compound & symmetry & case & theory & remark & result \\
\hline
Ag$_{2}$TeI$_{6}$ & R-3 & - & PBEsol+D3 & doubtful & electron effective mass 0.84 m0 \\
SrRbCl2Br & P4/mbm & (1 0 0) facet, 7.6-Å-thick slab & WC & doubtful: it includes the strain energy of another functional's geometry & E$_{surf}$ 0.25 J/m^2 \\
AgGaOS & P21/c & (110) surface, 9.2 Å film & vdW-DF2 & doubtful: it includes the strain energy of another functional's geometry & E$_{surf}$ 0.34 J/m^2 \\
Ti$_{3}$TaNb$_{2}$GeSi$_{2}$ & Amm2 & - & HISS+SOC & - & mean density of states in a window of roughly ±0.4 eV centred on E$_{F}$ 0.494 states/eV per atom; mixing energy relative to Ti$_{3}$Nb$_{3}$GeSi$_{2}$ and Ti$_{3}$Ta$_{3}$GeSi$_{2}$ in the P-62m structure 0.088 meV atom⁻¹ \\